Simulation summary

Task: estimate the rev-vdW-DF2 result for Al(iPr-amd)I2 adsorbed on Al-terminated Ni2Al3(10-11) (iPr-amd: N,N'-diisopropylacetamidinate) (remark: this method missed its lab check; some starts fell apart, so it may be short-lived).
Answer: binding energy to the surface (negative if bound) -2.17 eV and formation energy with Al(s), CH4(g), NH3(g), HI(g) and H2(g) as reference species 1.08 eV

Q: What does HISS give for an As vacancy near the pseudomorphic Al0.25Ga0.75As/GaAs(001) interface (d_int = 7.8 Å in Al0.25Ga0.75As (interface #2), 1NN shell: 1 Al, 3 Ga) (remark: one site in one model; the same calculation in HSE06 missed its lab check)?
A: The energy of the +3/+1 transition level relative to the valence-band edge of GaAs is 0.09 eV and the energy of the +1/-1 transition level relative to the valence-band edge of GaAs is 0.94 eV.

Task: estimate the transition-state theory on RPBE//r2SCAN+rVV10 result for the etch step *TiF2 + HF(g) → *TiF2-F + H (on 1 O) (HF splitting its H-F bond) on anatase TiO2(101) fluorinated to 5.2 terminal plus 5.2 bridging F per nm² (A_cell = 1.16 nm²) (remark: not checked against measurements).
Answer: base-10 logarithm of the reaction rate in s⁻¹ per unoccupied site, starting from the gaseous reactant at 1 Torr and 25 °C -21.1, base-10 logarithm of the reaction rate in s⁻¹ per unoccupied site, starting from the gaseous reactant at 1 Torr and 250 °C -11.1 and base-10 logarithm of the reaction rate in s⁻¹ per unoccupied site, starting from the gaseous reactant at 1 Torr and 600 °C -5.8

Q: What does harmonic transition-state theory on rev-vdW-DF2 give for the reaction CH3OH* → CH3* + OH* on Ru(10-15) precovered with 5.9 C2H5 per nm² (1.35 nm² cell) (remark: this method missed its lab check on clean surfaces' barriers; the layer has a lower arrangement that the search missed; the search may have missed a lower arrangement of the layer)?
A: The log10 k_fwd (s⁻¹) at 200 °C is -2.7, the log10 k_fwd (s⁻¹) at 300 °C is 0.0, the log10 k_fwd (s⁻¹) at 400 °C is 2.0 and the log10(s_r) at 300 °C, with s_r the reactive sticking coefficient without blocking by the layer is -12.6.

Task: estimate the r2SCAN ΔSCF on r2SCAN+rVV10 geometries result for an O atom (in CH2O; bonded to C, and to Si of the surface) of reacted HCHO (inserted into a surface Si-Si bond) on Si(100)-(2×1) with every dimer capped by one OH and one H, the OH groups aligned on one side of the row (adsorbed at an areal density of 0.85/nm²) (remark: the surface is metastable, as it has a lower form; other products may be lower).
Answer: O 1s binding energy (referenced to the vacuum level of the adsorbate-free surface, calibrated to one measured line) 536.28 eV

Task: estimate the binary-encounter-Bethe (BEB) theory on G0W0 levels//ωB97X-D3(BJ) result for gaseous SbH(iPr)2 (name: hydridodiisopropylantimony) (remark: not checked against measurements).
Answer: electron-impact ionization rate constant (Maxwellian EEDF, T_e = 2 eV) 8.7e-16 m³/s, electron-impact ionization rate constant (Maxwellian EEDF, T_e = 3 eV) 6.1e-15 m³/s, electron-impact ionization rate constant (Maxwellian EEDF, T_e = 5 eV) 3.7e-14 m³/s and electron-impact ionization rate constant (Maxwellian EEDF, T_e = 10 eV) 1.8e-13 m³/s

Q: What does HSE06 give for the Co_{Ge} defect in germanium (Ge) (at the measured lattice, charge -2, spin 3/2, about Td symmetry, nucleus: Co with 4 Ge at 2.35 to 2.36 Å, part of the defect and with the most spin) (remark: transition-metal guests' couplings missed their lab check; the orbital term is left out, and may be large)?
A: The isotropic HFC a_iso for cobalt-59 is -59.2 MHz and the b(⁵⁹Co) (defined by A_∥ = a + 2b) is 0.00 MHz.

Q: What does HSE06-D3(BJ)//r2SCAN+rVV10 with a CCSD(T) cluster correction give for the reaction O-TiBr3* + H2O → O-TiBr2(OH)* + HBr (co-reactant's ligand exchange; following O-H* + TiBr4 → O-TiBr3* + HBr; the grafted Ti is bonded to one O of the surface) on OH-terminated α-cristobalite SiO2(101) with 4.9 OH nm⁻² as single silanols (A_cell = 1.63 nm²) (remark: r2SCAN+rVV10 missed its lab check on barriers)?
A: The E_act (adsorbed reactants → TS) is 1.14 eV, the TS energy relative to isolated reactants is 0.15 eV, the ΔE‡_rev (adsorbed products → TS) is 0.46 eV and the overall barrier for reaction and desorption, taken as the largest uphill energy difference from any earlier to any later state is 1.14 eV.

Task: estimate the r2SCAN result for an In atom (bonded to 5 O; 3.84 Å from the defect) at an O vacancy holding one H (charge -1; as H on metal; the missing O was bonded to 3 In; nearest metals In at 1.8 Å, In at 2.0 Å, In at 3.0 Å, In at 3.5 Å and Zn at 3.5 Å) in amorphous InZnO_x (In/Zn = 2/1) (remark: such values missed their lab check, which had only other elements; a learned potential made the glass; it may ionize in a larger cell; metals trap two of the electrons, and in HSE06 such forms are almost never as stable as charge +1; includes a lasting rearrangement of the glass).
Answer: quadrupole coupling constant C_Q of ¹¹⁵In 83 MHz and η_Q 0.86

Task: estimate the TASK on r2SCAN geometries result for Ga-site-doped GaN (P63mc, [Sc]/([Sc]+[Ga]) = 2.78%, N_Sc = 1.2×10²¹ cm⁻³) (without spin-orbit coupling, periodic arrangement of neutral dopant atoms, undoped bulk r2SCAN cell dimensions) (remark: not checked against measurements).
Answer: v_doped/v_undoped (conduction band velocity, supercell folding corrected, at the filling level for one electron per dopant) 0.99, conduction-band unfolding weight at the nominal Fermi energy for one electron per impurity 97 %, contribution of scandium orbitals to the conduction band at the hypothetical Fermi surface for one electron per dopant 1.1 % and replaced-atom character of the undoped conduction band at the energy corresponding to a filling of one electron per dopant 1.0 %

Q: What does LAK on r2SCAN geometries give for an O atom (bonded to 4 Zn; 3.89 Å from the defect) at an O vacancy (charge 0; the missing O was bonded to 2 In and 2 Zn; nearest metals Zn at 1.7 Å, In at 1.9 Å, In at 2.3 Å, Zn at 2.3 Å and Zn at 2.9 Å) in amorphous InZnO_x (In/Zn = 1/5) (remark: such values missed their lab check; a learned potential made the glass; it may ionize in a larger cell)?
A: The electric quadrupole coupling constant C_Q of the O-17 nucleus is -1.96 MHz.

Q: What does PBE0-D3(BJ)//ωB97X-D3(BJ) give for O + Al(CH3)3 → OH + Al(CH2)(CH3)2 (abstraction, gas phase)?
A: The 298 K reaction enthalpy is -23.6 kJ/mol.

Q: What does r2SCAN give for Zn-site-doped ZnO (P63mc, [As]/([As]+[Zn]) = 2.78%, N_As = 1.2×10²¹ cm⁻³) (periodic array of neutral dopants, at the undoped r2SCAN lattice, a competing form, site symmetry 3m) (remark: not checked against measurements)?
A: The energy relative to the preferred form with site symmetry m is 0.29 eV, the mean NN distance d_NN of As is 1.999 Å, the shortest As nearest-neighbor distance is 1.873 Å, the longest first-neighbour distance around the arsenic atom is 2.041 Å and the As displacement from the substitutional site is 0.17 Å.

Q: What does HSE06 give for a near-interface V_N–H defect in the Al2O3/GaN(0001) stack (at a depth of 0.9 Å in GaN, measured from interface 2 between its N face (000-1) and Al2O3) (remark: one site in one model; shallow levels aren't counted; the passivant doesn't stay bonded at the defect)?
A: The equilibrium trap charge state with the Fermi level at E_v of GaN is 4 e and the stable charge q at the GaN conduction-band edge Fermi level position is 0.00 e.

Task: estimate the PBEsol result for vacancy-compensated, anion-doped Pca2₁ Hf0.5Zr0.5O2 with N on 3.12% of anion sites and 1.56% of O sites empty (ε_biax = -2%, (001) film, one Hf16Zr16O61N2 SQS, monodomain, axes: 1 long, 3 along P (P = 0 in fluorite)) (remark: not checked against measurements).
Answer: C44 83 GPa, C55 93 GPa and C66 133 GPa

Q: What does ωB97M-V//ωB97X-D3(BJ) give for the gas-phase protolysis GeH3NH2 + NH3 → GeH2(NH2)2 + H2?
A: The Eckart tunnelling correction κ for the highest-energy TS at 100 °C is 4.1, the Eckart tunnelling correction κ for the highest-energy TS at 200 °C is 2.2, the Eckart tunnelling correction κ for the highest-energy TS at 300 °C is 1.7 and the Eckart tunnelling correction κ for the highest-energy TS at 400 °C is 1.4.

Task: estimate the TASK result for the Ga_Si defect near the interface of Si3N4 with the polar faces of Al0.25Ga0.75N (0.8 Å into the amorphous Si3N4 from interface 2, the N face, (000-1), of Al0.25Ga0.75N against Si3N4, at a site bonded to 4 N) (remark: one site in one model; one charge is only metastable; the glass itself may hold the carrier; the same calculation in HSE06 missed its lab check).
Answer: energy of the 0/-1 transition level relative to the valence-band edge of Al0.25Ga0.75N 0.57 eV

Q: What does finite-field PBEsol give for those unreacted N-H bonds that were held in place (6 per cell) around the step N-H* + SiMe3(NMe2) → N-SiMe3* + HNMe2 on aminated monoclinic HfO2(001), with 3.8 bridging NH2 and 3.8 bridging OH per nm² (1.1 nm² cell) (remark: not checked against measurements; each bond is taken as a local mode)?
A: The total IR int. of their str. modes (before step, out-of-plane E-field) is 13 km/mol.

Task: estimate the PBEsol on rescaled r2SCAN geometries result for N trapped at a vacancy of Ti in TiSi2 (space group Cmcm) (remark: not checked against measurements).
Answer: base-10 logarithm of the number of vacancies per host atom needed to bind half of the nitrogen atoms at 100 °C -12.7, base-10 logarithm of the number of vacancies per host atom needed to bind half of the nitrogen atoms at 400 °C -7.4 and base-10 logarithm of the number of vacancies per host atom needed to bind half of the nitrogen atoms at 800 °C -4.9

Q: What does PBE0-D3(BJ)//ωB97X-D3(BJ) give for the gas-phase dissociative electron attachment e⁻ + SeH(NEt2) → SeH + NEt2⁻ (remark: not checked against measurements)?
A: The thermodynamic threshold (T = 0 K) is 1.35 eV.

Task: estimate the B2GP-PLYP-D3(BJ)//ωB97X-D3(BJ) result for the gas-phase dissociative electron attachment e⁻ + CrO2(OH)(OiPr) → CrO2(OH) + OiPr⁻ (remark: not checked against measurements; the double hybrid and the other functionals disagree; spin-contaminated).
Answer: thermodynamic threshold (T = 0 K) 4.30 eV

Q: What does HSE06 give for interstitial W in α-Al2O3 (space group R-3c) (net spin 0 μB at charge 0 and 1 μB at charge -1) (remark: a lower electronic state was found; one charge is never the lowest (negative U); such energies were too low in their lab check)?
A: The vertical excitation energy from the defect level to the CBM, initial charge state -1 is 3.80 eV and the vertical transition energy for radiative hole capture, initial charge state -1 is 4.31 eV.

Q: What does binary-encounter-Bethe (BEB) theory on G0W0 levels//ωB97X-D3(BJ) give for gaseous RuH3 (name: ruthenium trihydride) (remark: not checked against measurements)?
A: The total ionisation cross section σ_ion for 10 eV electrons is 0.172 Å², the total ionisation cross section σ_ion for 12 eV electrons is 0.786 Å², the total ionisation cross section σ_ion for 15 eV electrons is 2.30 Å², the total ionisation cross section σ_ion for 20 eV electrons is 4.30 Å², the total ionisation cross section σ_ion for 30 eV electrons is 6.57 Å² and the total ionisation cross section σ_ion for 50 eV electrons is 8.05 Å².

Task: estimate the r2SCAN result for C bound to the N vacancy in tetragonal AlTiN2 (space group I4_1/amd, #141) (C in V_N (3 Al, 3 Ti nearby), solution energy with vacancy formation, C from CH4, H2 released, μ_N = elemental N) (remark: not checked against measurements).
Answer: solution energy E_sol excluding zero-point energy 3.45 eV and E_sol (with ZPE) 2.91 eV